| compound | case | method | remark | result |
|---|---|---|---|---|
| a free-standing (010) film of 6 cation layers cut from monoclinic (P21/c) ZrO2 | 2×1 cell, bare | r²SCAN+rVV10 | not checked against measurements | d_1,2 (cation layers numbered from the surface, mean of both surfaces) 2.410 Å; d_2,3 (cation layers numbered from the surface, mean of both surfaces) 2.669 Å; d_3,4 (cation layers numbered from the surface, mean of both surfaces) 2.598 Å |
| gas-phase dissociative electron attachment e⁻ + Si(nPr) → Si + nPr⁻ | - | r²SCAN-D4//ωB97X-D3(BJ) | not checked against measurements | thermochemical threshold at 0 K 2.86 eV |
| clean (110) surface of RuAl | surface Ru atom (bonded to 6 Al and 4 Ru, and to Cl of the adsorbate; level with the adsorbate-free surface's top heavy atom; one of 2 alike) beside reacted SiMe2Cl2 (split into C2H6Si (on Ru) and 2 × Cl (on Al and Ru)), coverage 1.00 per nm² | PBEsol ΔSCF on r²SCAN+rVV10 geometries | its lab check passed, but had no case like this; its calibration, in a metal, may not carry over; other products may be lower | ruthenium 3d5/2 electron binding energy below the Fermi level after calibration against a single experimental peak 278.61 eV |
| first transition state in the aqueous cleavage of the Si-O bond of Si(CH3)(OH)2-OSiH3 (a cluster model of a low-k organosilicate) by water (helped by F⁻) | 3 further explicit waters, etchant at 1 mol/L, associative path; at this point: Si-O forms | B3LYP-D4/C-PCM | - | Si–O_LG distance (LG: leaving group) 1.698 Å; abs(ν_imag) 116 1/cm; interatomic distance r(Si-O) for the developing bond 2.288 Å; ∠(forming bond, bond to LG) 175 degrees |